First-principles data

Compound  Space group  Case  Theory  DOS near E_F (about ±0.2 eV) [states/eV per atom]
Rh5Cu  P4/mmm  (101) surface, 10.4 Å film  MS-PBEl  1.393
V8N  P42/mnm, No. 136  (100) slab, thickness t = 8.6 Å  PBEsol  1.097